First-principles data

formula	space group	system	functional	DOS within ~0.2 eV of EF [states/eV per atom]	highest spin moment of any atom [μB]
Sc5RhIn4	P4/mmm	(101) surface, 12.5 Å film	DFT-PBEsol	0.767	0.273